formula  symmetry  functional  result
Ni12Y2Si7  P-6  r2SCAN meta-GGA  elastic constant (C11) 256 GPa; elastic constant (C12) 138 GPa; elastic constant (C13) 141 GPa; elastic constant (C33) 251 GPa; elastic constant (C44) 90.1 GPa
AlGa2Te3  C2/m  r2SCAN+rVV10  elastic constant (C46) 8.8 GPa
La2Pt3Al4Si2  Cmmm  r2SCAN meta-GGA  elastic constant (C11) 173 GPa; elastic constant (C12) 101 GPa; elastic constant (C13) 83.8 GPa; elastic constant (C22) 195 GPa; elastic constant (C23) 83.4 GPa; elastic constant (C33) 176 GPa
Au2Pd3Mn  Cmmm  r2SCAN meta-GGA  elastic constant (C11) 198 GPa; elastic constant (C12) 118 GPa; elastic constant (C13) 154 GPa; elastic constant (C22) 200 GPa; elastic constant (C23) 148 GPa; elastic constant (C33) 199 GPa
Sr3Sn2As4  P21/c  r2SCAN+rVV10  elastic constant (C11) 77.3 GPa; elastic constant (C12) 23.8 GPa; elastic constant (C13) 28.9 GPa; elastic constant (C22) 79.5 GPa; elastic constant (C23) 31.5 GPa; elastic constant (C33) 74.7 GPa
monoclinic Ga2S3  Cc  r2SCAN meta-GGA  elastic constant (C11) 77.1 GPa; elastic constant (C12) 21.5 GPa; elastic constant (C13) 17.8 GPa; elastic constant (C22) 67.9 GPa; elastic constant (C23) 14.4 GPa; elastic constant (C33) 109 GPa
beta-BIBO  -  r2SCAN meta-GGA  elastic constant (C46) -2.0 GPa
TaNb2W  F-43m  r2SCAN meta-GGA  elastic constant (C11) 316 GPa; elastic constant (C12) 165 GPa; elastic constant (C44) 39.5 GPa